Calculated properties

Crystal & Symmetry & Method & Remark & Mean layer spacing [Å] \\
\hline
Pt$_{3}$TeS$_{5}$ & No. 8 & r2SCAN+D3(BJ) & - & 5.234 \\
ordered Hf$_{0.5}$Ti$_{0.5}$S$_{0.5}$Se$_{1.5}$ & No. 6 & r2SCAN+D3(BJ) & - & 6.054 \\
Ge2SbS3 & P21/m & r2SCAN+rVV10 & - & 6.089 \\
TaHf$_{2}$Se$_{6}$ & No. 12 & r2SCAN+D3(BJ) & - & 6.355 \\
MnV$_{2}$Br$_{6}$ & No. 12 & r2SCAN+rVV10 & not the ground state & 6.174 \\
ordered W$_{0.5}$Mo$_{0.5}$SSe & No. 10 & HSE06+D3 & - & 6.419 \\
InSbTe$_{2}$ & No. 11 & rVV10 & - & 12.84 \\
RhBiBr$_{6}$ & No. 5 & HSE06+D3 & - & 6.368 \\
Y2OBr2 & C2/m & r2SCAN+D3(BJ) & - & 9.860 \\
W$_{2}$NbS$_{4}$Te$_{2}$ & No. 8 & r2SCAN+rVV10 & - & 6.477 \\
TaSn3S6Se2 & Pm & r2SCAN+D3(BJ) & - & 5.994 \\
zinc molybdenum oxide (ZnMoO$_{4}$) & No. 15 & r2SCAN+rVV10 & - & 6.159 \\
Pt4S3Se3Te2 & Cm & r2SCAN+D3(BJ) & - & 10.43 \\
ReWS$_{3}$Se & No. 8 & r2SCAN+D3(BJ) & - & 6.293 \\
C3N2H4I & C2/m & HSE06+D3 & - & 3.244 \\
Pt2SSe3 & Cm & r2SCAN+D3(BJ) & - & 5.251 \\
Sn2GeS2Se4 & C2/m & HSE06+D3 & - & 6.231 \\
ZrSn$_{2}$F$_{8}$ & No. 12 & rVV10 & - & 4.723 \\
TaHfSSe$_{3}$ & No. 6 & r2SCAN+D3(BJ) & - & 6.162 \\
Ga$_{3}$In$_{3}$SeTe$_{5}$ & No. 8 & HSE06+D3 & - & 7.693 \\
Sn$_{3}$Ti$_{2}$SSe$_{9}$ & No. 8 & rVV10 & - & 5.941 \\
Ti2ZrMoSe8 & C2/m & r2SCAN+rVV10 & - & 6.150 \\
NbZrSe$_{4}$ & No. 10 & r2SCAN+D3(BJ) & - & 6.186 \\
ordered Sn$_{0.5}$Ge$_{0.5}$Bi$_{2}$Se$_{4}$ & No. 8 & r2SCAN+D3(BJ) & - & 13.44 \\